First-principles data

| Compound | System | Functional | Remark | log₁₀ of the first-order rate constant for reaction from the adsorbed state, in s⁻¹, at 300 °C | log₁₀ of the first-order rate constant for reaction from the adsorbed state, in s⁻¹, at 400 °C |
|---|---|---|---|---|---|
| α-cristobalite SiO2(101) with 4.9 single silanols per nm² | reaction O-SbBr2* + H2O → O-SbBr(OH)* + HBr (co-reactant's ligand exchange; following O-H* + SbBr3 → O-SbBr2* + HBr; the grafted Sb is bonded to one O of the surface), 1.63 nm² cell | transition-state theory on r2SCAN+rVV10 | this method missed its lab check on barriers; a barrierless path may exist; a lower path may exist; the products lie above the transition state | 5.0 | 6.0 |